1. bare Cu(111), tris(tert-butoxy)(hydroxy)silane adsorbed, 1.48 nm² cell, gas at 10 Pa: transition-state theory on optB88-vdW//r2SCAN+rVV10 (remark: not checked against measurements) base-10 logarithm of the equilibrium fractional coverage of the intact adsorbate at 250 °C, without reactions -2.9
2. amorphous HfO2 film surface with an areal OH density of 6.7/nm², Si2H6 adsorbed, 1.19 nm² cell, gas at 10 Pa: transition-state theory on optB88-vdW//r2SCAN+rVV10 (remark: not checked against measurements; one patch of a glass that a learned potential made) base-10 logarithm of the equilibrium fractional coverage of the intact adsorbate at 250 °C, without reactions -5.2
3. bare TiN(100), bis(ethylcyclopentadienyl)ruthenium adsorbed on a full inhibitor layer of phenylphosphonic acid (bound by PhPO3H2 → PC6H6O3* + ½ H2; 4.5 per nm²), less one molecule per cell,, 1.78 nm² cell, gas at 10 Pa: transition-state theory on optB88-vdW//r2SCAN+rVV10 (remark: not checked against measurements; with estimated vibrations) base-10 logarithm of the equilibrium fractional coverage of the intact adsorbate at 250 °C, without reactions -6.1
4. α-cristobalite SiO2(101) with 4.9 single silanols per nm², (cyclopentadienyl)tris(dimethylamido)hafnium adsorbed, 1.63 nm² cell, gas at 10 Pa: transition-state theory on ωB97M-V//r2SCAN+rVV10 (remark: not checked against measurements) base-10 logarithm of the equilibrium fractional coverage of the intact adsorbate at 250 °C, without reactions -5.7